DFT results

Within r2SCAN+rVV10 with HSE06 band edges, tetragonal germanium dioxide (101) on SrCaSn(001) is found to have a VBO (film − the substrate) of -3.54 eV and a CBO (film − the substrate) of -0.408 eV. Within r2SCAN+rVV10, P6/mmm LaCu2(0001) on I4/mmm Sr4P2O(101) (remark: this method failed a lab check: work of separation) is found to have a W_sep of 1.36 J/m^2. Within r2SCAN+rVV10, the platinum(100)/silver gallium selenide (110) interface (remark: this method failed a lab check: work of separation) is found to have a W_sep of 2.37 J/m^2. Within r2SCAN+rVV10 with HSE06 band edges, tellurium(101̄0) on Th₂N₂Te(103) is found to have a VBO (film − the substrate) of 0.0554 eV and a CBO (film − the substrate) of -1.58 eV. Within r2SCAN+rVV10, the indium tantalate (010)/tantalum oxynitride (100) interface is found to have a W_sep of 1.86 J/m^2, a shortest interfacial contact distance of 2.09 Å and an interfacial dipole of -1.46 eV. the diplatinum silicide (112)/lanthanum tantalate (100) interface was studied in r2SCAN+rVV10 (remark: this method failed a lab check: work of separation), where its W_sep equals 1.31 J/m^2. Within r2SCAN+rVV10 with HSE06 band edges, rhombohedral molybdenum disulfide (0001) on AgScO₂(112̄0), lattice match 2 is found to have a VBO (film − the substrate) of 0.00570 eV and a CBO (film − the substrate) of -2.11 eV. the nickel monoaluminide (110)/monolayer gallium(II) sulfide junction was studied in r2SCAN+rVV10 with HSE06 band edges (remark: this method failed a lab check: a barrier's change between two contacts, against spectra), where its electron Schottky barrier equals 1.10 eV and its hole Schottky barrier equals 2.17 eV.